DFT results

1. Ca2Mg(PO4)2 (space group P21/c, no. 14): hybrid DFT (HSE06) theoretical smallest direct band-gap energy Eg,dir 7.23 eV
2. Tl2SrO4 (space group Pnma, no. 62): hybrid DFT (HSE06) theoretical smallest direct band-gap energy Eg,dir 1.19 eV
3. ordered In0.25Al0.75P (space group P-43m, no. 215): hybrid DFT (HSE06) theoretical smallest direct band-gap energy Eg,dir 2.41 eV, theoretical Eg (with SOC) 2.36 eV
4. LiGeTaO5 (space group C2/c, no. 15): hybrid DFT (HSE06) theoretical smallest direct band-gap energy Eg,dir 5.52 eV, theoretical Eg (with SOC) 5.48 eV, volumetric mass density 5.63 g/cc, ΔE vs. competing phases -19 meV per atom